When orthorhombic tungsten molybdenum silicide W2MoSi6 in C222 (ε_[001] = -1%, uniaxial) is calculated with DFT-HSE06, the theoretical minimum direct band gap is 0.939 eV. We ran RPBE+U on monoclinic zinc titanium tin oxide Zn2TiSnO6 in C2/m and found that its theoretical minimum direct band gap is 2.366 eV.